Calculated properties

At the r2SCAN meta-GGA level, the (130) surface plane of KNd₂CuS₄ (potassium neodymium copper sulfide) (Cmcm) (a half-occupied layer of Cu termination above K, from the bulk band edges) (remark: 4f levels left out) shows an ionization energy of 4.29 eV. According to r2SCAN with HSE06 band edges, an antimony monovacancy in CaCuSb (calcium copper antimonide) (P6₃/mmc) (at the chemical potential limit most favorable to the defect) (remark: further charges may be stable) has a formation energy with Fermi level in mid gap of 1.62 eV. At the HSE06 hybrid DFT level, a praseodymium substitutional on calcium in Ca₆GaN₅ (calcium gallium nitride) (P6₃/mcm) (remark: 4f levels left out) shows a transition level above valence band (+1/0) of 1.60 eV and a transition level below conduction band (+1/0) of 0.03 eV. At the r2SCAN meta-GGA level, the (111) surface plane of europium digermanide (Cmmm) (Ge termination above Eu) shows an outer atoms move out from slab middle (Ge) of -0.08 Å. According to r2SCAN meta-GGA, the (201̄) surface plane of B-tantala (O termination above O (out of 3 O), Ta, O, 2 O (out of 3 O) and Ta, from the bulk band edges) has an electron affinity of 5.98 eV. Measurements on Ta2O5 (phase not stated) find an electron affinity of 3.3 eV. According to r2SCAN meta-GGA, the (10-11) surface of ScTiN2 (R-3m) (ending in Sc over N) has a work function of 3.10 eV. At the HSE06 hybrid DFT level, an oxygen substitutional on arsenic in GaAl₂As₃ (gallium aluminum arsenide) (Cc) (Wyckoff site 4a, x = 0.37, y = 0.25, z = 0.63) (remark: further charges may be stable) shows a transition level above valence band (+1/-1) of 1.25 eV and a transition level below conduction band (+1/-1) of 0.82 eV. According to r2SCAN+rVV10, the (110) surface plane of AgCuZnSiTe₄ (I4̄) (a half-occupied layer of AgCuTe₂ termination above Te) has a tensile surface stress averaged over directions of 0.7 N/m. At the HSE06 hybrid DFT level, the (101̄) surface plane of ordered GeTe₀.₅S₀.₅ (P2₁/m) (Ge termination above S, from the bulk band edges) shows an ionization energy of 4.51 eV. At the r2SCAN meta-GGA level, a neutral palladium monovacancy in Pd₅SnP (palladium tin phosphide) (P4/mmm) (1a site (0, 0, 0), Pd-rich conditions) shows a formation energy of 1.06 eV. At the r2SCAN meta-GGA level, the (0001) surface plane of intermetallic MnCo₂Al₄ (R3̄m) (Al termination above Co) shows an outer atoms move out from slab middle (Al) of -0.10 Å. At the r2SCAN meta-GGA level, a neutral Zn vacancy in kesterite Ag2ZnGeS4 (I-4) (Zn-rich) shows a unrelaxed formation energy of 3.85 eV. At the r2SCAN+U level, the (011) surface of SrTi4O8 (P-1) (ending in half a plane of O over half a plane of O and Ti) shows a surface energy of 0.88 J/m². According to r2SCAN+rVV10, the (101) surface plane of suredaite (PbSnS₃) (Pb termination above a half-occupied layer of S, S, PbS and Sn, from the bulk band edges) has an electron affinity of 3.39 eV. At the r2SCAN+rVV10 with HSE06 band edges level, Cr on Mg's site in Mg2TeSe (Cm) (site 2a at 0.23 0 0.74) shows an emission width at 300 K (hole capture at charge -1) of 0.30 eV. According to r2SCAN with HSE06 band edges, interstitial H in Mg2ZnSe2S (Cmc21) has a transition level above valence band (+1/-1) of 2.07 eV and a transition level below conduction band (+1/-1) of 1.47 eV. At the HSE06 hybrid DFT level, a silver substitutional in diamond cubic silicon shows a transition level above valence band (+1/0) of 0.16 eV, a transition level below conduction band (+1/0) of 0.98 eV, a transition level above valence band (0/-1) of 0.79 eV, a transition level below conduction band (0/-1) of 0.35 eV, a transition level above valence band (-1/-2) of 1.12 eV and a transition level below conduction band (-1/-2) of 0.03 eV. Measurements on Si (Fd-3m) find a defect level above the valence band of 0.34 eV (for Ag, donor, substitutional), a defect level below the conduction band of 0.79 eV (for Ag, donor), a defect level above the valence band of 0.34 eV (for Ag, 300 K, acceptor) and a defect level below the conduction band of 0.54 eV (single crystal, for Ag, acceptor). At the r2SCAN meta-GGA level, the (112) surface plane of intermetallic La₂Ir₃PtAl₄ (P4̄m2) (IrAl termination above La₂IrPtAl₂) shows a work function of 3.85 eV. According to r2SCAN meta-GGA, the (0001) surface plane of Ir₃Si₂ (iridium silicide) (P3̄m1) (a half-occupied layer of Ir termination above Si) has a tensile surface stress averaged over directions of 3.1 N/m. At the r2SCAN with HSE06 band edges level, a tellurium monovacancy in ZnBe₃Te₄ (zinc beryllium telluride) (P4̄3m) (remark: further charges may be stable) shows a zero phonon line (electron capture at charge +2) of 1.51 eV, a relaxation energy (electron capture at charge +2) of 0.44 eV, a mean phonon energy (electron capture at charge +2) of 16 meV, a lower bound on the Huang Rhys factor (electron capture at charge +2) of 28.1, a classical barrier to nonradiative capture (electron capture at charge +2) of 0.65 eV and an emission peak if radiative (electron capture at charge +2) of 1.07 eV. At the r2SCAN+rVV10 level, a substitutionally disordered alloy of CdSnAs₁.₅P₀.₅ (I4̄2d) shows a formation energy of -0.17 eV per atom. According to r2SCAN+rVV10 with HSE06 band edges, an oxygen monovacancy in C₁₂H₁₂CdCl₂N₂O₂ (P1̄) (Δμ from equilibrium with the host's decomposition products) has a formation energy with Fermi level in mid gap of 0.28 eV. At the r2SCAN meta-GGA level, the (0001) surface plane of AlB2-type yttrium disilicide (a half-occupied layer of Si termination above Y) shows a tensile surface stress averaged over directions of 1.6 N/m. According to r2SCAN+rVV10, the (100) surface of AuSb2F12 (P-1) (ending in F over 2 F, from the bulk band edges) has an ionization energy of 9.44 eV. According to r2SCAN meta-GGA, the (11̄0) surface plane of tin(IV) pyrophosphate (P1̄) (O termination above O and PO) has a filled surface states above valence top of 1.26 eV, an empty surface states below conduction bottom of 0.57 eV and a tensile surface stress averaged over directions of 1.3 N/m. At the r2SCAN meta-GGA level, the (112) surface plane of LaAu₂F₈ (lanthanum gold fluoride) (I422) (F termination above F and F) shows an outer atoms move out from slab middle (F) of 0.31 Å. At the r2SCAN meta-GGA level, the (112̄0) surface plane of Sr₄BiO₆ (strontium bismuth oxide) (R3̄c) (a half-occupied layer of Sr₂Bi₂ termination above 2 O) shows a work function of 2.36 eV. According to HSE06 hybrid DFT, the (001) surface plane of barium orthogermanate (P2₁/c) (Ba termination above O, from the bulk band edges) has an electron affinity of -0.67 eV. According to r2SCAN meta-GGA, the (010) surface plane of AgAuS₄ (silver gold sulfide) (P2/c) (Ag termination above 2 S) has a surface energy of 0.22 J/m². At the r2SCAN+rVV10 with HSE06 band edges level, a lithium substitutional on zinc in MgHgZn₂Se₄ (magnesium mercury zinc selenide) (I4̄2m) (at the chemical potential limit most favorable to the defect) (remark: further charges may be stable) shows a formation energy with Fermi level at valence band top (charge +1) of 1.22 eV, a formation energy with Fermi level at valence band top (charge 0) of 0.96 eV and a formation energy with Fermi level at valence band top (charge -1) of 1.17 eV. At the r2SCAN meta-GGA level, the (010) surface plane of Ba₅SrO₆ (barium strontium oxide) (C2/m) (Ba₂O₂ termination above BaSrO₂) shows a surface energy of 0.83 J/m². At the r2SCAN+rVV10 with HSE06 band edges level, a native sulfur interstitial in GeSeS (P2₁/c) shows a transition level above valence band (+1/0) of 0.37 eV and a transition level below conduction band (+1/0) of 2.24 eV.